DFT results

gaseous BiPh2 (name: diphenylbismuth) was studied in ωB97X-D3(BJ), where its Hirshfeld partial charge on bismuth equals 0.25 e, its Hirshfeld charge on each phenyl ligand equals -0.12 e, its Hirshfeld ρs(Bi) equals 0.86 and its Hirshfeld spin population on each phenyl ligand equals 0.07.
gaseous Bi(SH)⁻ (doublet, anion of: (sulfanyl)bismuth) was studied in ωB97X-D3(BJ), where its Hirshfeld partial charge on bismuth equals -0.62 e, its Hirshfeld (stockholder) charge of the sulphanyl (SH) ligand equals -0.38 e, its Hirshfeld ρs(Bi) equals 0.92 and its Hirshfeld spin population on the sulfanyl ligand equals 0.08.
Within ωB97X-D3(BJ), gaseous BiH3⁻ (doublet, anion of: bismuth trihydride) (remark: the ion is at best metastable) is found to have a Hirshfeld partial charge on bismuth of -0.42 e, a lowest H Hirshfeld atomic charge of -0.23 e, a maximum Hirshfeld partial charge among the H atoms of -0.12 e, a Hirshfeld ρs(Bi) of 0.62, a minimum H atomic spin population (Hirshfeld) of 0.01 and a maximum Hirshfeld spin population on a single H atom of 0.18.
gaseous Bi(SiH3)⁺ (doublet, cation of: (silyl)bismuth) was studied in ωB97X-D3(BJ), where its Hirshfeld partial charge on bismuth equals 0.78 e, its Hirshfeld partial charge on the silyl ligand equals 0.22 e, its Hirshfeld ρs(Bi) equals 0.94 and its Hirshfeld spin population of the silyl group equals 0.06.
gaseous BiF4⁺ (singlet, cation of: bismuth tetrafluoride) was studied in ωB97X-D3(BJ), where its Hirshfeld partial charge on bismuth equals 1.32 e and its Hirshfeld charge on each F atom equals -0.08 e.
Within ωB97X-D3(BJ), gaseous Bi(OtBu) (name: (tert-butoxo)bismuth) is found to have a Hirshfeld partial charge on bismuth of 0.23 e, a Hirshfeld (stockholder) charge of the t-butoxy moiety of -0.23 e, a Hirshfeld ρs(Bi) of 1.81 and a Hirshfeld-integrated spin density ρs on the tert-butoxide group of 0.19.
gaseous Bi(NH2)3⁺ (doublet, cation of: triamidobismuth) was studied in ωB97X-D3(BJ), where its Hirshfeld partial charge on bismuth equals 0.83 e, its least positive Hirshfeld partial charge on an amido (NH2) ligand equals -0.05 e, its maximum Hirshfeld charge among the amido ligands equals 0.16 e, its Hirshfeld ρs(Bi) equals -0.01, its lowest Hirshfeld spin population (Nα − Nβ) of one amido ligand equals -0.01 and its highest Hirshfeld spin population ρ_spin on a single NH₂ ligand equals 0.65.
Within ωB97X-D3(BJ), gaseous BiPh⁺ (doublet, cation of: phenylbismuth) is found to have a Hirshfeld partial charge on bismuth of 0.80 e, a Hirshfeld charge on the phenyl ligand of 0.20 e, a Hirshfeld ρs(Bi) of 0.95 and a Hirshfeld spin population on the phenyl ligand of 0.05.
Within ωB97X-D3(BJ), gaseous Bi(NH2)⁺ (doublet, cation of: amidobismuth) is found to have a Hirshfeld partial charge on bismuth of 0.91 e, a Hirshfeld partial charge on the amido ligand of 0.09 e, a Hirshfeld ρs(Bi) of 0.98 and a Hirshfeld-integrated spin density on the amide (NH2) ligand of 0.02.
Within ωB97X-D3(BJ), gaseous Bi(OMe) (name: methoxobismuth) is found to have a Hirshfeld partial charge on bismuth of 0.26 e, a charge on the MeO ligand from Hirshfeld population analysis of -0.26 e, a Hirshfeld ρs(Bi) of 1.85 and an OCH3 group spin population (Hirshfeld) of 0.15.
gaseous Bi(OH)3 (name: trihydroxobismuth) was studied in ωB97X-D3(BJ), where its Hirshfeld partial charge on bismuth equals 0.73 e and its Hirshfeld charge on each OH ligand equals -0.24 e.